DFT results

Task: estimate the HSE03 result for monoclinic Pt2SnSTe2Se3 in Cm, #8 (remark: doubtful: it includes the strain energy of another functional's geometry).
Answer: alloy formation enthalpy from the Cm parent compounds SnPt2SSe5 and SnPt2STe5 -4.273 meV/atom